Q: What does r2SCAN meta-GGA give for Sr3Y2PuN6 [C2/m]?
A: The formation energy per atom is -1.3 eV atom⁻¹.

Task: estimate the r2SCAN+U result for LaCrSnO6 [P-31c].
Answer: formation energy per atom -2.3 eV atom⁻¹

Task: estimate the r2SCAN meta-GGA result for PtZn4 [I4/m].
Answer: formation energy per atom -0.3 eV atom⁻¹

Q: What does r2SCAN meta-GGA give for La2MnIr3Sb4 [P-4m2]?
A: The formation energy per atom is -0.8 eV atom⁻¹.

Q: What does r2SCAN+U give for CuCr2(P2O7)2 [P21/c]?
A: The formation energy per atom is -2.3 eV atom⁻¹.

Task: estimate the r2SCAN meta-GGA result for Bi2Si2O7 [C2/m].
Answer: formation energy per atom -2.2 eV atom⁻¹

Q: What does r2SCAN meta-GGA give for LaNiRhIn2 [P4/nmm]?
A: The formation energy per atom is -0.5 eV atom⁻¹.

Q: What does r2SCAN+U give for Ca2CoTiO6 [P21/c]?
A: The formation energy per atom is -2.7 eV atom⁻¹.

Q: What does r2SCAN+rVV10 give for FrInP2S7 [C2]?
A: The formation energy per atom is -0.7 eV atom⁻¹.

Task: estimate the r2SCAN meta-GGA result for Ti2Mn3Si4 [Cmce].
Answer: formation energy per atom -0.4 eV atom⁻¹

Q: What does r2SCAN+U give for Li3MnTaO6 [C2]?
A: The formation energy per atom is -2.5 eV atom⁻¹.

Task: estimate the r2SCAN meta-GGA result for CaCo2Zn [R3m].
Answer: formation energy per atom 0.0 eV atom⁻¹

Task: estimate the r2SCAN+rVV10 result for Cs2BaPb2S4 [C2/m].
Answer: formation energy per atom -1.3 eV atom⁻¹

Task: estimate the r2SCAN meta-GGA result for Cs2TeO2F4 [C2/m].
Answer: formation energy per atom -2.3 eV atom⁻¹

Task: estimate the r2SCAN meta-GGA result for Co3Ga2Al2 [R-3m].
Answer: formation energy per atom -0.3 eV atom⁻¹

Q: What does r2SCAN meta-GGA give for Pd6Cu5S [Immm]?
A: The formation energy per atom is -0.1 eV atom⁻¹.

Task: estimate the r2SCAN meta-GGA result for Cm2O3 [P-3m1].
Answer: formation energy per atom -3.5 eV atom⁻¹

Task: estimate the r2SCAN+rVV10 result for Cs2Rb2Sb2O5 [Cm].
Answer: formation energy per atom -1.7 eV atom⁻¹

Q: What does r2SCAN meta-GGA give for Cs3YAc2O6 [C2/m]?
A: The formation energy per atom is -2.8 eV atom⁻¹.

Task: estimate the r2SCAN+rVV10 result for ordered ZrSe1.5S1.5 [Pm].
Answer: formation energy per atom -1.3 eV atom⁻¹

Task: estimate the r2SCAN meta-GGA result for YVB4 [P6/mmm].
Answer: formation energy per atom -0.7 eV atom⁻¹

Task: estimate the r2SCAN+rVV10 result for CsTaSiS5 [P-1].
Answer: formation energy per atom -1.2 eV atom⁻¹

Q: What does r2SCAN+rVV10 give for BaEu2I6 [P-31m]?
A: The formation energy per atom is -1.9 eV atom⁻¹.

Q: What does r2SCAN+rVV10 give for Cs2RbBr3 [P-3m1]?
A: The formation energy per atom is -2.0 eV atom⁻¹.